1. tetragonal Ruddlesden–Popper Ni3La4O10: r2SCAN+U lanthanum 5d occupation number per atom 1.1, centroid of the occupied La 5d PDOS (EF = 0) -3.61 eV, lanthanum 4f occupation number per atom 0.2, centroid of the occupied La 4f PDOS (EF = 0) -2.70 eV, nickel 3d occupation number per atom 8.1, centroid of the occupied Ni 3d PDOS (EF = 0) -3.92 eV